crystal; case; theory; remark; segregation energy from the same sort of site in bulk TiSi2 (negative if bound) (most stable site) [eV]
W on the Si sublattice at the (131) twin in C54 TiSi2; areal solute density 1.37 atoms/nm², lattice parameters ordered a < b < c; r2SCAN meta-GGA; not checked against measurements; -0.92